Q: What does LAK on r²SCAN geometries give for an In atom (neighbours O at 1.98, 2.05, 2.11 and 2.20 Å; nearest metal Zn at 3.26 Å; 2.74 Å from the defect) at interstitial H (charge 0; as H on metal; nearest metals Zn at 1.8 Å, In at 2.7 Å, In at 3.0 Å, Zn at 3.4 Å and Zn at 3.5 Å) in a-InGaZnO4 at a low density of 5.24 g/cm³ (remark: a learned potential made the glass; the isotropic part lacks core polarization; this form is never the stable one in HSE06)?
A: The Fermi contact term for ¹¹⁵In is -68.6 MHz, the ¹¹⁵In A-tensor principal value (smallest by absolute value) is -67.2 MHz, the middle eigenvalue of the In-115 hyperfine matrix (ordered by magnitude) is -68.1 MHz and the ¹¹⁵In HFCC (largest-magnitude principal component) is -70.3 MHz.